DFT results

PBEsol gives Os₂Ba₆N₆O in R-3 a mean atomic volume of 20.8 Å³/atom.
r²SCAN gives In₂Ag₂Te₃Se in C2 a mean atomic volume of 32.5 Å³/atom.
rVV10 gives TiGeTe₆ in C2/m a mean atomic volume of 30.8 Å³/atom.
PBEsol gives TiNbMoCo in F-43m a mean atomic volume of 14.5 Å³/atom.
LDA gives RuC2 in Pmmn a mean atomic volume of 9.1 Å³/atom.
SevenNet-l3i5 (machine-learned potential) gives RhNiCu2 in C2/m a mean atomic volume of 12.3 Å³/atom.
MACE-MPA-0 (machine-learned potential) gives AgPtMg₂Ba in Fmm2 a mean atomic volume of 25.1 Å³/atom.
PBEsol predicts that In₂Sr₃P₄ in Pnnm has a mean atomic volume of 26.1 Å³/atom.
PBEsol gives Zn3Se2S in I-4m2 a mean atomic volume of 21.3 Å³/atom.
PBEsol gives Mg6SeS5 in Pm a mean atomic volume of 23.1 Å³/atom.
r²SCAN predicts that GaFeZr in P-62m has a mean atomic volume of 15.3 Å³/atom.
PBEsol gives PtIrTiMg in I-4m2 a mean atomic volume of 14.8 Å³/atom.
HSE06 gives CrZrNb₂ in Cmmm a mean atomic volume of 17.5 Å³/atom.
MACE-MPA-0 (machine-learned potential) gives Ni₂PtRu in I-4m2 a mean atomic volume of 13.0 Å³/atom.
PBEsol gives PtIr₃ in I4/mmm a mean atomic volume of 14.3 Å³/atom.
r²SCAN gives Ni₂CoMoSi₅ in I-4m2 a mean atomic volume of 13.3 Å³/atom.